DFT results

compound	space group	case	functional	remark	CBM depth below vacuum [eV]
MgHg3SeTe3	R3m	(11-20) surface, 9.1 Å film	WC	-	4.12
monoclinic BaSr<sub>5</sub>O<sub>6</sub>(010) slab	C2/m	5.5-Å-thick slab	PBEsol	-	1.95
Ba2PtPd	P21/m	(010) surface, 6.9 Å film	LAK	-	2.55
HfVSnS6	Cm	sheet, 1 layer	N12	-	5.81
trigonal PoBiBr	P3m1	free-standing 2D crystal, number of layers: 1	HSE06+D3(BJ)	doubtful	3.70
Al5PAsSb3	Imm2	(010) surface, 8.4 Å film	LDA	-	4.41
InGa4PAs4	Imm2	(010) surface, 4.0 Å film	PBEsol	-	3.82
double perovskite LiLa<sub>2</sub>NbO<sub>6</sub>(010) slab	-	11.5-Å-thick slab	HSE06	-	1.64